Crystal  Case  Theory  Remark  Result
a bilayer of MoSSe (Se-Mo-S from the bottom) on MoSSe (S-Mo-Se from the bottom) sliding from AbA BcB to AbA CaC stacking  at -4% biaxial strain, sites lettered from the bottom, anions in capitals  optB86b-vdW  not checked against measurements; sensitive to the choice of valence shells  E_b 25.40 meV/Å^2; sliding barrier ΔE 11.83 meV per unit cell; interlayer slip barrier per unit interface area 1.425 meV/Å^2; critical shear stress for interlayer sliding 402 MPa
layered hexagonal phase of AlN with an iron cation fraction of 16.7%, constrained to stay flat  fully relaxed Al40Fe8N48 supercell, one special quasi-random structure  DFT-LDA  not checked against measurements; an electronic state is unsure  lattice constant a 3.303 Å; c lattice parameter 4.047 Å